First-principles data

formula & space group & case & method & remark & result \\
\hline
CrHfC2 & I4_1/amd & - & GAM & doubtful: it includes the strain energy of another functional's geometry & formation energy per atom 0.3 eV/atom \\
SrInBi2 & P4/mmm & - & HISS+SOC & - & density of states within about 0.4 eV of the Fermi energy 0.376 states/eV per atom \\
Ta3W3Au2 & R-3 & 2 + 2 superlattice & HISS & - & density of states within about 0.4 eV of the Fermi energy 0.584 states/eV per atom \\
TiNb2Cd & P4_2/mmc & - & PBEsol & - & formation energy per atom 0.1 eV/atom \\